Task: estimate the LAK on r²SCAN geometries result for an O atom (bonded to 3 In; 3.24 Å from the defect) at interstitial H (charge -1; as a hydroxyl; nearest metals Ga at 2.6 Å, Ga at 2.6 Å, In at 2.6 Å, Ga at 2.6 Å and In at 2.7 Å) in amorphous In-Ga-Zn oxide (In:Ga:Zn = 3:2:1) (remark: such values missed their lab check; a learned potential made the glass; it may ionize in a larger cell; metals trap two of the electrons, and in HSE06 such forms are almost never as stable as charge +1).
Answer: C_Q(¹⁷O) 3.91 MHz

Q: What does r2SCAN give for an O atom (bonded to 1 In and 2 Ga; 3.97 Å from the defect) at interstitial H (charge -1; as a hydroxyl; nearest metals In at 2.4 Å, In at 2.5 Å, In at 2.5 Å, In at 2.6 Å and Ga at 3.0 Å) in amorphous indium gallium oxide with an atomic In:Ga ratio of 2:1 (remark: such values missed their lab check; a learned potential made the glass; metals trap two of the electrons, and in HSE06 such forms are almost never as stable as charge +1; includes a lasting rearrangement of the glass)?
A: The C_Q(¹⁷O) is 3.93 MHz and the asymmetry η_Q of the quadrupole coupling tensor is 0.47.